With transition-state theory on r2SCAN+rVV10, we obtain for the reaction [C4H9N]H* + Ru(EtCp)2 → [C4H9N]Ru(EtCp)* + EtCpH (Ru(EtCp)2 = bis(ethylcyclopentadienyl)ruthenium) at a full inhibitor layer of butylamine (bound by BuNH2 → C4H10N* + ½ H2; 2.5 per nm²) on bare Ru(0001) (1.57 nm² cell, gas at 10 Pa) (remark: not checked against measurements; an unconfirmed saddle; with estimated vibrations) a log10 of the prefactor of the reaction from the adsorbed state in s⁻¹ (250 °C) of 12.8 and a log10 of the rate constant of the reaction from the adsorbed state in s⁻¹ (250 °C) of -12.4.
Calculations on the reaction Ru(tmm)(CO)3 → Ru(tmm)(CO)2* + CO (Ru(tmm)(CO)3 = tricarbonyl(trimethylenemethane)ruthenium) at a full inhibitor layer of benzotriazole (bound by benzotriazole + OH* → C6H4N3* + H2O; 2.1 per nm²), less one molecule per cell, on amorphous SiO2 with 4.1 OH per nm² (1.45 nm² cell, gas at 10 Pa) with transition-state theory on r2SCAN+rVV10 (remark: not checked against measurements; a lower path may exist; from a constrained structure, not a true saddle; one patch of a glass that a learned potential made; the reference layer relaxed to a lower form; the slab has a lower form; with estimated vibrations) yield a log10 of the prefactor of the reaction from the adsorbed state in s⁻¹ (250 °C) of 11.9 and a log10 of the rate constant of the reaction from the adsorbed state in s⁻¹ (250 °C) of -8.6.